Simulation summary

| Formula | Symmetry | Functional | Remark | Mean electron effective mass [electron masses] |
|---|---|---|---|---|
| orthorhombic Pb5S3Se2 | Imm2, #44 | GGA-PBE | doubtful | 0.17 |
| monoclinic BaAg4SrO4 | C2, #5 | GGA-PBE | - | 1.00 |